DFT results

LaIr2SnP (P4/nmm) by r2SCAN -> ρλ figure of merit along the worst transport axis 45.2 ×10⁻¹⁶ Ω m²
Ir3Rh3W2 (Amm2, no. 38) by r2SCAN -> ρλ figure of merit along the worst transport axis 11.7 ×10⁻¹⁶ Ω m²
Al3Mn4W (P4/mmm, no. 123) by r2SCAN -> ρλ figure of merit along the worst transport axis 677 ×10⁻¹⁶ Ω m²
AuPdLa2Ge2 (P-6m2, no. 187) by r2SCAN -> ρλ figure of merit along the worst transport axis 330 ×10⁻¹⁶ Ω m²
Rh4TiZr2As4 (Pm, no. 6) by r2SCAN -> ρλ figure of merit along the worst transport axis 45.5 ×10⁻¹⁶ Ω m²
MnTaB4 (P6/mmm, no. 191) by r2SCAN -> ρλ figure of merit along the worst transport axis 10.1 ×10⁻¹⁶ Ω m², spin polarization of the current -32 %
marcasite-type MnSb2 by r2SCAN -> ρλ figure of merit along the worst transport axis 45.0 ×10⁻¹⁶ Ω m²
Pd7In2Ga2 (P-1) by r2SCAN -> ρλ figure of merit along the worst transport axis 19.0 ×10⁻¹⁶ Ω m²
Cu4Sr2Sb3As (P-4m2, no. 115) by r2SCAN -> ρλ figure of merit along the worst transport axis 62.4 ×10⁻¹⁶ Ω m²
NiBO3 (R-3c, no. 167) by r²SCAN+U -> ρλ figure of merit along the worst transport axis 31.5 ×10⁻¹⁶ Ω m², spin polarization of the current 100 %
SiTe (P-3m1, no. 164) by r²SCAN+rVV10 -> ρλ figure of merit along the worst transport axis 346 ×10⁻¹⁶ Ω m²
Ni2CuZn (I4/mmm) by r2SCAN -> ρλ figure of merit along the worst transport axis 8.55 ×10⁻¹⁶ Ω m²